## La6Ir3Sb (P21/m)
r²SCAN results
shortest La–Ir bond length: 2.79 Å
shortest La–Sb bond length: 3.32 Å

## HoICl2 (C2/m)
r²SCAN+rVV10 shifted to the HSE06 gap results
remark: 4f levels left out
threshold energy for direct absorption of 1 per micrometer: 4.75 eV
computed E_onset − E_g: 0.29 eV
threshold energy for direct absorption of 10 per micrometer: 4.84 eV
linear absorption coefficient (direct transitions, 589 nm): 0.00 per μm
ideal solar conversion efficiency of a 0.5 micron thick PV cell without phonon-assisted absorption: 0.0 %